Computed values

Formula & Space group & experiment & Functional & Calculated band gap [eV] \\
\hline
Cu$_{2}$Se & #224 & Cu2Se (cubic, Fm-3m): band gap = 1.4 eV (indirect) & GW (G₀W₀@LDA) & 2.59 \\